Relaxed structures from a DFT study of the reaction GeH3C4H9(g) → GeH2C4H9* + H* (dissociative adsorption) at the two atoms of one dimer (bare Ge and bare Ge) on otherwise H-covered Ge(001)-2×1

They can include metastable forms and reference structures, such as a clean host or a free molecule. Learned potentials proposed many of the starting structures, and made any amorphous part.

A slab (Ge112H46), relaxed in r2SCAN+rVV10 with the first 64 atoms held:
158
Lattice="16.001 0 0 0 16.001 0 0 0 30" pbc="T T F"
H 2 0.829 6
H 6 0.829 6
H 10.001 0.829 6
H 14.001 0.829 6
H 2 3.171 6
H 6 3.171 6
H 10.001 3.171 6
H 14.001 3.171 6
H 2 4.829 6
H 6 4.829 6
H 10.001 4.829 6
H 14.001 4.829 6
H 2 7.171 6
H 6 7.171 6
H 10.001 7.171 6
H 14.001 7.171 6
H 2 8.83 6
H 6 8.83 6
H 10.001 8.83 6
H 14.001 8.83 6
H 2 11.172 6
H 6 11.172 6
H 10.001 11.172 6
H 14.001 11.172 6
H 2 12.83 6
H 6 12.83 6
H 10.001 12.83 6
H 14.001 12.83 6
H 2 15.172 6
H 6 15.172 6
H 10.001 15.172 6
H 14.001 15.172 6
Ge 2 2 7
Ge 6 2 7
Ge 10.001 2 7
Ge 14.001 2 7
Ge 2 6 7
Ge 6 6 7
Ge 10.001 6 7
Ge 14.001 6 7
Ge 2 10.001 7
Ge 6 10.001 7
Ge 10.001 10.001 7
Ge 14.001 10.001 7
Ge 2 14.001 7
Ge 6 14.001 7
Ge 10.001 14.001 7
Ge 14.001 14.001 7
Ge 0 2 8.414
Ge 4 2 8.414
Ge 8.001 2 8.414
Ge 12.001 2 8.414
Ge 0 6 8.414
Ge 4 6 8.414
Ge 8.001 6 8.414
Ge 12.001 6 8.414
Ge 0 10.001 8.414
Ge 4 10.001 8.414
Ge 8.001 10.001 8.414
Ge 12.001 10.001 8.414
Ge 0 14.001 8.414
Ge 4 14.001 8.414
Ge 8.001 14.001 8.414
Ge 12.001 14.001 8.414
Ge 4.034 0 9.824
Ge 7.972 0 9.823
Ge 12.035 0 9.821
Ge 15.971 0 9.82
Ge 4.027 3.999 9.82
Ge 7.967 4 9.821
Ge 12.029 4.002 9.825
Ge 15.963 4.001 9.824
Ge 4.028 8 9.821
Ge 7.974 8 9.822
Ge 12.041 8 9.824
Ge 15.966 8.001 9.822
Ge 4.027 12.002 9.82
Ge 7.967 12.001 9.822
Ge 12.03 11.999 9.825
Ge 15.963 12 9.824
Ge 2.001 0 11.148
Ge 10.004 0 11.147
Ge 1.996 4 11.147
Ge 1.998 8 11.146
Ge 10.006 8.001 11.149
Ge 1.996 12.001 11.146
Ge 9.994 4 11.152
Ge 9.995 12 11.152
Ge 6.004 0 11.322
Ge 14.006 0 11.316
Ge 5.997 3.994 11.314
Ge 13.997 4.008 11.328
Ge 6.003 8 11.312
Ge 14.007 8.001 11.33
Ge 5.997 12.006 11.314
Ge 13.998 11.993 11.328
Ge 2 2 12.51
Ge 10.006 1.999 12.51
Ge 1.997 6 12.509
Ge 10.037 6.009 12.525
Ge 1.997 10.001 12.508
Ge 10.037 9.992 12.526
Ge 2 14 12.51
Ge 10.007 14.002 12.51
Ge 6.002 2.001 12.785
Ge 14.002 1.999 12.776
Ge 5.986 5.999 12.767
Ge 13.984 6.004 12.8
Ge 5.986 10.001 12.767
Ge 13.984 9.997 12.799
Ge 6.002 14 12.785
Ge 14.002 14.002 12.776
Ge 0.118 2.001 14.068
Ge 3.882 2 14.069
Ge 8.125 2 14.07
Ge 11.89 2.006 14.068
Ge 0.115 6.002 14.066
Ge 3.878 5.999 14.069
Ge 8.091 5.963 14.08
Ge 11.887 6.098 14.131
Ge 11.887 9.903 14.132
Ge 0.114 9.999 14.065
Ge 3.878 10.001 14.069
Ge 8.091 10.038 14.08
Ge 0.118 14 14.068
Ge 3.882 14 14.069
Ge 8.125 14.001 14.07
Ge 11.89 13.995 14.068
Ge 9.094 8 14.96
Ge 0.752 0 15.328
Ge 3.247 0 15.329
Ge 8.762 0 15.331
Ge 11.259 0 15.326
Ge 0.751 4.003 15.328
Ge 3.246 3.999 15.33
Ge 8.802 3.984 15.338
Ge 11.295 4.028 15.314
Ge 0.753 8 15.328
Ge 3.248 8.001 15.329
Ge 0.751 11.998 15.327
Ge 3.246 12.002 15.33
Ge 8.801 12.017 15.338
Ge 11.295 11.973 15.314
Ge 11.468 8.001 15.733
H 0.218 -0.001 16.771
H 3.785 0 16.771
H 8.225 -0.001 16.773
H 11.792 0.001 16.77
H 0.218 4.001 16.771
H 3.785 4.003 16.771
H 8.241 4.008 16.769
H 11.791 3.986 16.77
H 0.221 7.999 16.772
H 3.789 8.001 16.769
H 0.218 11.999 16.771
H 3.785 11.999 16.771
H 8.239 11.992 16.769
H 11.791 12.015 16.77

A slab (C4Ge113H58), relaxed in r2SCAN+rVV10 with the first 64 atoms held:
175
Lattice="16.001 0 0 0 16.001 0 0 0 30" pbc="T T F"
H 2 0.829 6
H 6 0.829 6
H 10.001 0.829 6
H 14.001 0.829 6
H 2 3.171 6
H 6 3.171 6
H 10.001 3.171 6
H 14.001 3.171 6
H 2 4.829 6
H 6 4.829 6
H 10.001 4.829 6
H 14.001 4.829 6
H 2 7.171 6
H 6 7.171 6
H 10.001 7.171 6
H 14.001 7.171 6
H 2 8.83 6
H 6 8.83 6
H 10.001 8.83 6
H 14.001 8.83 6
H 2 11.172 6
H 6 11.172 6
H 10.001 11.172 6
H 14.001 11.172 6
H 2 12.83 6
H 6 12.83 6
H 10.001 12.83 6
H 14.001 12.83 6
H 2 15.172 6
H 6 15.172 6
H 10.001 15.172 6
H 14.001 15.172 6
Ge 2 2 7
Ge 6 2 7
Ge 10.001 2 7
Ge 14.001 2 7
Ge 2 6 7
Ge 6 6 7
Ge 10.001 6 7
Ge 14.001 6 7
Ge 2 10.001 7
Ge 6 10.001 7
Ge 10.001 10.001 7
Ge 14.001 10.001 7
Ge 2 14.001 7
Ge 6 14.001 7
Ge 10.001 14.001 7
Ge 14.001 14.001 7
Ge 0 2 8.414
Ge 4 2 8.414
Ge 8.001 2 8.414
Ge 12.001 2 8.414
Ge 0 6 8.414
Ge 4 6 8.414
Ge 8.001 6 8.414
Ge 12.001 6 8.414
Ge 0 10.001 8.414
Ge 4 10.001 8.414
Ge 8.001 10.001 8.414
Ge 12.001 10.001 8.414
Ge 0 14.001 8.414
Ge 4 14.001 8.414
Ge 8.001 14.001 8.414
Ge 12.001 14.001 8.414
Ge 4.032 0 9.823
Ge 7.972 0 9.823
Ge 12.036 0.001 9.82
Ge 15.971 0 9.821
Ge 4.028 4 9.821
Ge 7.971 4.002 9.825
Ge 12.031 4.001 9.823
Ge 15.964 4.001 9.823
Ge 4.027 8 9.821
Ge 7.973 8.001 9.82
Ge 12.038 8 9.823
Ge 15.965 8.001 9.822
Ge 4.029 12 9.822
Ge 7.971 12 9.825
Ge 12.034 12.001 9.822
Ge 15.966 12 9.824
Ge 2.001 -0.002 11.149
Ge 10.006 0.005 11.146
Ge 1.996 3.999 11.147
Ge 1.997 8 11.148
Ge 10.003 8.002 11.146
Ge 1.999 11.999 11.149
Ge 10 4.003 11.156
Ge 10.004 12.003 11.151
Ge 6.002 0.001 11.32
Ge 14.004 0 11.319
Ge 5.998 3.996 11.317
Ge 13.996 4.006 11.325
Ge 6 8 11.311
Ge 14.004 8.001 11.327
Ge 5.998 12.003 11.318
Ge 13.998 11.994 11.326
Ge 1.999 1.999 12.511
Ge 10.006 2 12.515
Ge 1.992 5.999 12.51
Ge 10.035 6.011 12.521
Ge 1.997 9.998 12.514
Ge 10.042 9.997 12.517
Ge 2.001 13.999 12.513
Ge 10.012 14.007 12.506
Ge 6.002 2.001 12.786
Ge 13.998 2 12.778
Ge 5.985 6.004 12.772
Ge 13.971 6.002 12.792
Ge 5.99 9.995 12.774
Ge 13.974 9.999 12.795
Ge 6.001 14.001 12.781
Ge 14.001 14 12.778
Ge 0.115 1.999 14.068
Ge 3.881 1.999 14.07
Ge 8.123 2.002 14.074
Ge 11.887 2.01 14.075
Ge 0.101 5.996 14.059
Ge 3.873 5.997 14.072
Ge 8.106 5.97 14.056
Ge 11.88 6.116 14.131
Ge 11.881 9.885 14.132
Ge 0.105 10.001 14.062
Ge 3.879 9.995 14.079
Ge 8.117 10.028 14.05
Ge 0.117 13.999 14.07
Ge 3.884 14 14.073
Ge 8.126 14.009 14.056
Ge 11.889 13.995 14.074
Ge 9.038 7.998 15.081
Ge 0.751 -0.001 15.33
Ge 3.246 0 15.332
Ge 8.762 -0.001 15.331
Ge 11.258 0.001 15.331
Ge 0.744 4.002 15.327
Ge 3.239 3.997 15.331
Ge 8.791 3.997 15.332
Ge 11.287 4.04 15.31
Ge 0.728 7.997 15.319
Ge 3.219 7.993 15.329
Ge 0.749 11.995 15.33
Ge 3.247 11.999 15.334
Ge 8.791 12.016 15.308
Ge 11.288 11.965 15.307
Ge 11.5 7.999 15.769
H 6.046 9 16.657
H 8.218 12.026 16.738
H 0.217 -0.001 16.774
H 3.782 0.002 16.775
H 0.212 4 16.771
H 3.775 4.001 16.774
H 8.23 4.02 16.766
H 11.781 3.996 16.769
H 8.273 7.925 16.785
H 0.203 7.996 16.765
H 3.723 7.984 16.785
H 0.217 11.997 16.775
H 3.788 11.995 16.777
H 11.768 12.009 16.772
H 8.222 15.99 16.773
H 11.784 15.999 16.777
Ge 7.067 8.497 17.667
H 9.703 9.977 17.717
H 6.562 7.249 18.383
H 7.43 10.832 18.463
H 9.656 7.748 18.841
C 7.848 9.88 18.798
C 9.38 9.914 18.766
H 9.508 12.069 19.024
H 11.066 8.674 19.331
C 9.976 8.649 19.372
C 9.894 11.158 19.485
H 10.985 11.2 19.454
H 7.498 9.707 19.821
H 9.675 8.549 20.419
H 9.585 11.15 20.534

A slab (C4Ge113H58), relaxed in r2SCAN+rVV10 with the first 64 atoms held:
175
Lattice="16.001 0 0 0 16.001 0 0 0 30" pbc="T T F"
H 2 0.829 6
H 6 0.829 6
H 10.001 0.829 6
H 14.001 0.829 6
H 2 3.171 6
H 6 3.171 6
H 10.001 3.171 6
H 14.001 3.171 6
H 2 4.829 6
H 6 4.829 6
H 10.001 4.829 6
H 14.001 4.829 6
H 2 7.171 6
H 6 7.171 6
H 10.001 7.171 6
H 14.001 7.171 6
H 2 8.83 6
H 6 8.83 6
H 10.001 8.83 6
H 14.001 8.83 6
H 2 11.172 6
H 6 11.172 6
H 10.001 11.172 6
H 14.001 11.172 6
H 2 12.83 6
H 6 12.83 6
H 10.001 12.83 6
H 14.001 12.83 6
H 2 15.172 6
H 6 15.172 6
H 10.001 15.172 6
H 14.001 15.172 6
Ge 2 2 7
Ge 6 2 7
Ge 10.001 2 7
Ge 14.001 2 7
Ge 2 6 7
Ge 6 6 7
Ge 10.001 6 7
Ge 14.001 6 7
Ge 2 10.001 7
Ge 6 10.001 7
Ge 10.001 10.001 7
Ge 14.001 10.001 7
Ge 2 14.001 7
Ge 6 14.001 7
Ge 10.001 14.001 7
Ge 14.001 14.001 7
Ge 0 2 8.414
Ge 4 2 8.414
Ge 8.001 2 8.414
Ge 12.001 2 8.414
Ge 0 6 8.414
Ge 4 6 8.414
Ge 8.001 6 8.414
Ge 12.001 6 8.414
Ge 0 10.001 8.414
Ge 4 10.001 8.414
Ge 8.001 10.001 8.414
Ge 12.001 10.001 8.414
Ge 0 14.001 8.414
Ge 4 14.001 8.414
Ge 8.001 14.001 8.414
Ge 12.001 14.001 8.414
Ge 4.032 0 9.823
Ge 7.972 0 9.823
Ge 12.035 0 9.821
Ge 15.97 0 9.822
Ge 4.028 4 9.821
Ge 7.97 4.001 9.823
Ge 12.033 4.001 9.824
Ge 15.964 4.001 9.824
Ge 4.027 8 9.82
Ge 7.974 8.001 9.82
Ge 12.039 8 9.823
Ge 15.965 8.001 9.823
Ge 4.027 12.001 9.82
Ge 7.971 12 9.824
Ge 12.035 12 9.823
Ge 15.964 11.999 9.825
Ge 2.001 0 11.149
Ge 10.005 0.001 11.148
Ge 1.997 4 11.148
Ge 1.997 8 11.148
Ge 10.004 8 11.146
Ge 1.997 12 11.149
Ge 10.001 4 11.152
Ge 10.004 12.004 11.15
Ge 6.002 0.001 11.32
Ge 14.004 -0.001 11.32
Ge 5.998 3.995 11.315
Ge 13.997 4.008 11.329
Ge 6.001 7.999 11.308
Ge 14.004 8.001 11.33
Ge 5.997 12.008 11.313
Ge 13.997 11.991 11.331
Ge 2 2 12.512
Ge 10.008 1.999 12.512
Ge 1.995 6 12.512
Ge 10.034 6.006 12.518
Ge 1.995 10 12.512
Ge 10.046 9.996 12.514
Ge 2 14 12.513
Ge 10.009 14.004 12.512
Ge 6.003 2.001 12.784
Ge 14.001 2 12.779
Ge 5.988 6.001 12.768
Ge 13.975 6.006 12.799
Ge 5.984 10 12.762
Ge 13.974 9.994 12.805
Ge 6.002 14.002 12.782
Ge 13.999 13.999 12.782
Ge 8.109 10.045 14.031
Ge 0.117 2.001 14.071
Ge 3.883 1.999 14.071
Ge 8.124 2 14.07
Ge 11.889 2.006 14.074
Ge 0.109 6.002 14.067
Ge 3.879 5.999 14.07
Ge 8.106 5.97 14.054
Ge 11.876 6.111 14.128
Ge 11.876 9.887 14.142
Ge 0.11 9.999 14.068
Ge 3.879 10.001 14.071
Ge 0.117 14 14.072
Ge 3.884 14.001 14.071
Ge 8.123 14.005 14.066
Ge 11.887 13.99 14.078
Ge 9.016 8.012 15.059
Ge 0.752 0 15.331
Ge 3.248 0 15.332
Ge 8.76 0.001 15.332
Ge 11.257 -0.001 15.331
Ge 0.749 4.003 15.329
Ge 3.245 3.999 15.331
Ge 8.793 3.993 15.327
Ge 11.289 4.035 15.307
Ge 0.749 8 15.33
Ge 3.245 7.999 15.329
Ge 0.752 11.997 15.331
Ge 3.248 12.001 15.332
Ge 8.782 12.011 15.323
Ge 11.279 11.965 15.318
Ge 11.474 7.99 15.763
H 8.015 8.226 16.641
H 8.2 11.995 16.749
H 0.22 0 16.775
H 3.784 0 16.775
H 8.221 -0.001 16.774
H 11.783 0.002 16.778
H 0.22 4 16.775
H 3.783 4.004 16.774
H 8.242 4.005 16.766
H 11.776 3.999 16.769
H 0.221 7.999 16.776
H 3.786 7.998 16.773
H 0.222 11.999 16.776
H 3.789 11.995 16.774
H 11.767 12.011 16.779
H 6.838 6.278 17.583
Ge 7.482 7.593 18
H 10.554 9.528 18.274
H 8.876 10.082 18.275
H 6.442 8.611 18.456
H 9.841 7.044 18.612
C 9.724 9.831 18.919
C 8.999 7.421 19.204
H 10.018 10.746 19.437
H 8.743 6.641 19.928
C 9.387 8.723 19.913
H 11.439 8.144 20.282
H 8.531 9.051 20.517
C 10.564 8.469 20.852
H 10.835 9.378 21.392
H 10.332 7.694 21.585

A slab (C4Ge113H58), relaxed in r2SCAN+rVV10 with the first 64 atoms held:
175
Lattice="16.001 0 0 0 16.001 0 0 0 30" pbc="T T F"
H 2 0.829 6
H 6 0.829 6
H 10.001 0.829 6
H 14.001 0.829 6
H 2 3.171 6
H 6 3.171 6
H 10.001 3.171 6
H 14.001 3.171 6
H 2 4.829 6
H 6 4.829 6
H 10.001 4.829 6
H 14.001 4.829 6
H 2 7.171 6
H 6 7.171 6
H 10.001 7.171 6
H 14.001 7.171 6
H 2 8.83 6
H 6 8.83 6
H 10.001 8.83 6
H 14.001 8.83 6
H 2 11.172 6
H 6 11.172 6
H 10.001 11.172 6
H 14.001 11.172 6
H 2 12.83 6
H 6 12.83 6
H 10.001 12.83 6
H 14.001 12.83 6
H 2 15.172 6
H 6 15.172 6
H 10.001 15.172 6
H 14.001 15.172 6
Ge 2 2 7
Ge 6 2 7
Ge 10.001 2 7
Ge 14.001 2 7
Ge 2 6 7
Ge 6 6 7
Ge 10.001 6 7
Ge 14.001 6 7
Ge 2 10.001 7
Ge 6 10.001 7
Ge 10.001 10.001 7
Ge 14.001 10.001 7
Ge 2 14.001 7
Ge 6 14.001 7
Ge 10.001 14.001 7
Ge 14.001 14.001 7
Ge 0 2 8.414
Ge 4 2 8.414
Ge 8.001 2 8.414
Ge 12.001 2 8.414
Ge 0 6 8.414
Ge 4 6 8.414
Ge 8.001 6 8.414
Ge 12.001 6 8.414
Ge 0 10.001 8.414
Ge 4 10.001 8.414
Ge 8.001 10.001 8.414
Ge 12.001 10.001 8.414
Ge 0 14.001 8.414
Ge 4 14.001 8.414
Ge 8.001 14.001 8.414
Ge 12.001 14.001 8.414
Ge 4.032 0 9.823
Ge 7.971 0 9.823
Ge 12.036 0.001 9.819
Ge 15.971 0 9.821
Ge 4.03 4 9.822
Ge 7.971 4.002 9.825
Ge 12.036 3.998 9.817
Ge 15.965 4.001 9.823
Ge 4.027 8.001 9.822
Ge 7.972 8.001 9.822
Ge 12.037 8.002 9.822
Ge 15.965 8.001 9.822
Ge 4.029 12 9.823
Ge 7.97 11.998 9.827
Ge 12.03 12 9.823
Ge 15.965 12 9.825
Ge 2.001 0 11.15
Ge 10.005 0.003 11.145
Ge 1.998 4 11.147
Ge 10.008 3.994 11.145
Ge 1.997 8.001 11.149
Ge 10.003 8.002 11.145
Ge 1.998 11.999 11.151
Ge 10.001 11.997 11.157
Ge 6.001 0.002 11.321
Ge 14.004 0.001 11.317
Ge 5.998 3.999 11.321
Ge 13.996 4.005 11.322
Ge 5.999 8.001 11.314
Ge 14.002 8.001 11.326
Ge 5.997 12.001 11.324
Ge 13.995 11.995 11.323
Ge 2 2.001 12.512
Ge 10.007 1.999 12.513
Ge 1.993 6 12.511
Ge 10.051 5.999 12.501
Ge 1.994 9.999 12.517
Ge 10.034 9.991 12.529
Ge 2 14 12.513
Ge 10.012 14.006 12.505
Ge 6.003 2.002 12.787
Ge 13.998 2.001 12.776
Ge 5.989 6.007 12.778
Ge 13.968 6 12.788
Ge 5.988 9.993 12.785
Ge 13.965 10.001 12.79
Ge 6.001 14.002 12.784
Ge 13.999 14.002 12.774
Ge 8.134 5.97 14.023
Ge 0.114 2.001 14.068
Ge 3.881 2.001 14.073
Ge 8.125 2.005 14.074
Ge 11.888 2.01 14.073
Ge 0.095 5.994 14.052
Ge 3.87 6.002 14.081
Ge 11.88 6.115 14.128
Ge 11.879 9.884 14.136
Ge 0.093 10.008 14.054
Ge 3.872 9.997 14.09
Ge 8.113 10.025 14.074
Ge 0.114 14.003 14.068
Ge 3.882 14.002 14.075
Ge 8.128 14.011 14.057
Ge 11.89 13.997 14.071
Ge 9.052 7.985 15.09
Ge 0.748 0.001 15.33
Ge 3.243 0.002 15.334
Ge 8.764 0.002 15.33
Ge 11.26 0.002 15.329
Ge 0.741 4.005 15.327
Ge 3.238 3.999 15.335
Ge 8.792 4.004 15.323
Ge 11.288 4.04 15.307
Ge 0.694 8.001 15.311
Ge 3.179 7.997 15.332
Ge 0.738 11.999 15.327
Ge 3.234 12.005 15.339
Ge 8.799 12.025 15.317
Ge 11.294 11.968 15.306
Ge 11.513 7.997 15.779
H 6.004 7.459 15.907
H 0.213 0.001 16.773
H 3.778 0.002 16.777
H 11.788 0 16.774
H 0.207 4.004 16.77
H 3.772 4.001 16.78
H 8.229 4.037 16.757
H 11.782 3.997 16.766
H 8.271 7.889 16.782
H 0.167 7.997 16.756
H 3.654 7.982 16.802
H 0.204 11.999 16.771
H 3.765 12.004 16.787
H 11.779 12.017 16.768
H 8.242 12.058 16.753
H 8.224 15.994 16.772
H 6.618 10.328 16.901
Ge 6.709 7.882 17.185
C 6.281 9.7 17.732
H 5.189 9.766 17.753
H 6.647 6.783 18.239
H 8.914 10.295 18.25
C 8.391 9.907 19.128
C 6.89 10.171 19.056
H 6.739 11.257 19.093
H 8.596 8.833 19.191
H 8.828 10.372 20.012
H 5.101 9.79 20.232
H 6.274 8.468 20.256
C 6.167 9.556 20.25
H 6.58 9.932 21.189
